Calculated properties

## hexagonal SiC (silicon carbide) [P63mc], oxygen on the carbon sublattice at the C core of a basal 90° Shockley partial, 4H polytype, Burgers vector 1/3⟨1-100⟩, line along ⟨11-20⟩, glide plane (0001), core structure: glide set, with the double-period reconstruction, one defect per 12.3 Å of line
r2SCAN results
distance between O and its closest neighboring atom at the core, charge 0: 1.74 Å
net atomic charge of O at the dislocation core from Löwdin population analysis, charge state 0: -0.73 e
distance r from the core center, most stable site, charge state 0: 0.3 Å
excess Voronoi volume, in the undecorated dislocation core, of the lowest-energy site for defect charge 0: -4.7 %